Simulation summary

crystal, system, method, remark, molecular adsorption energy (negative if bound) [eV]
a-SiO2 slab with 4.1 surface OH per nm², "TaCl5 adsorbed on a full inhibitor layer of (dimethylamino)trimethylsilane (bound by SiMe3(NMe2) + H* → SiC3H9* + C2H7N; 2.8 per nm²), 1.45 nm² surface unit cell", ωB97M-V//r2SCAN+rVV10, not checked against measurements; one patch of a glass that a learned potential made; the slab has a lower form, -0.62
bare Ru(0001), "bis(ethylcyclopentadienyl)ruthenium adsorbed on a full inhibitor layer of HCOOH (bound by HCOOH → CHO2* + ½ H2; 7.6 per nm²), less one molecule per cell,, 1.57 nm² cell", r2SCAN+rVV10, not checked against measurements, -0.90
β-Si3N4(0001) with 6.0 OH/nm² and 6.0 NH/nm², "tricarbonyl(trimethylenemethane)ruthenium adsorbed, 1.50 nm² surface unit cell", rev-vdW-DF2//r2SCAN+rVV10, not checked against measurements; the slab has a lower form, -0.50
bare tungsten(110), "tetrakis(dimethylamido)hafnium adsorbed on a full inhibitor layer of thiophene (bound by thiophene → C4H4S*; 2.7 per nm²), less one molecule per cell,, 1.48 nm² surface unit cell", r2SCAN+rVV10, not checked against measurements, -1.13